formula & space group & system & theory & formation energy E_f [eV] \\
\hline
TiSiO4 & F-43m & neutral Li interstitial, 24-atom cell, from the pure elements & PBEsol & 1.1 \\
Ni₆ZnGa₈ & R3̄, No. 148 & neutral Ga interstitial, 30 atoms per supercell, pure elements as reference & PET-OMat-S (machine-learned potential) & 0.7 \\
MgCd₅Te₆ & R3, No. 146 & neutral Te vacancy defect (site 1 of 4), 24 atoms per supercell, pure elements as reference & PBEsol & 2.7 \\
VPd2Zn & P4/mmm & neutral V vacancy, 32-atom cell, from the pure elements & PET-OMAD-S (machine-learned potential) & 1.9 \\